{"formula": "Ag2RuSc3", "case": "thin (110)-oriented layer, thickness: approx. 9 Å, indexing: ordered cell", "xc": "r2SCAN", "work function [eV]": 3.8}
{"formula": "In5Pd6Zn", "sg": "C2/m, #12", "case": "(010) slab, thickness t = 20.5 Å", "xc": "r2SCAN", "work function [eV]": 4.5}
{"formula": "Nb5Ga3", "sg": "I4/mcm", "case": "(101) surface, 9.0 Å film", "xc": "HSE06", "work function [eV]": 4.1}
{"formula": "Al3Fe4Ta", "sg": "P4/mmm, #123", "case": "(110) slab, thickness t = 4.1 Å", "xc": "HSE06", "work function [eV]": 4.4}
{"formula": "V2CdBr6", "case": "neutral Br vacancy (next to 1 Cd and 2 V) in a sheet, 27-atom cell", "xc": "LDA", "remark": "not the ground state; doubtful", "work function [eV]": 5.1}
{"formula": "CrB-type ScSi", "case": "(100) slab, thickness t = 9.9 Å", "xc": "HSE06", "work function [eV]": 4.0}
{"formula": "TiV2", "case": "thin (10-10)-oriented layer, ca. 13 Å thick", "xc": "PBEsol", "work function [eV]": 4.1}
{"formula": "ScPtSn", "sg": "P63mc", "case": "(10-10) surface, 7.8 Å film", "xc": "HSE06", "work function [eV]": 4.7}
{"formula": "Ge6Ti2V", "sg": "C222, #21", "case": "(001) slab, thickness t = 13.4 Å", "xc": "r2SCAN", "work function [eV]": 4.0}
{"formula": "Cr4V5", "sg": "I4/mmm, #139", "case": "(110) slab, thickness t = 12.3 Å", "xc": "r2SCAN", "work function [eV]": 4.9}
{"formula": "NiRh5", "sg": "P4/mmm, #123", "case": "(110) slab, thickness t = 5.7 Å", "xc": "r2SCAN", "work function [eV]": 4.9}
{"formula": "RhPdAgIn", "sg": "F-43m", "case": "(110) surface, 9.0 Å film", "xc": "PBEsol", "work function [eV]": 4.8}
{"formula": "Y4CoAg", "sg": "C2/c", "case": "(100) surface, 12.2 Å film", "xc": "BEEF-vdW", "work function [eV]": 3.0}
{"formula": "IrZr", "sg": "Cmcm, #63", "case": "(001) slab, thickness t = 4.3 Å", "xc": "PBEsol", "work function [eV]": 4.0}
{"formula": "ScInAl2N4", "sg": "C2/m", "case": "(010) surface, 7.6 Å film", "xc": "PBEsol", "work function [eV]": 4.3}
{"formula": "LaSb2", "sg": "P21/c, #14", "case": "(010) slab, thickness t = 14.5 Å", "xc": "r2SCAN", "work function [eV]": 3.7}